First-principles data

Ba$_{5}$RhAu$_{2}$ (Pbam, No. 55), (100) surface, 9.0 Å thin film
functional: PBEsol
E$_{surf}$: 0.31 J m-2

Ca$_{2}$Li$_{8}$As$_{3}$P (Pm, No. 6)
functional: r²SCAN
remark: doubtful
electron effective mass: 0.42 m_0

Zr$_{2}$Se (P6$_{3}$/mmc, No. 194)
functional: GFN1-xTB (tight binding)
remark: doubtful: it relaxed to a cell whose proportions differ from the given one's by over 8%
DOS near E$_{F}$ (about ±0.4 eV): 4.254 states/eV per atom

RuCo3 (P-3m1), (10-10) surface, 8.9 Å film
functional: HSE06
workfunction: 4.52 eV

BaSrCaTaO$_{6}$ (Cm, No. 8)
functional: PBEsol
DOS near E$_{F}$ (about ±0.4 eV): 0.894 states/eV per atom

Hf$_{3}$PtSe$_{8}$ (P-3m1, No. 164), neutral Hf interstitial, simulation box of 36 atoms
functional: HSE06+D3(BJ)
theoretical energy gap between occupied and unoccupied states: 0.000 eV

Sc2SbTe (P4/mmm), Se substituting for Te, 1 in 8
functional: HSE06
DOS near E$_{F}$ (about ±0.4 eV): 0.369 states/eV per atom

anti-rutile dititanium nitride, C substituting for N, 1 out of 8
functional: PBEsol
energy of substitution: 2.23 eV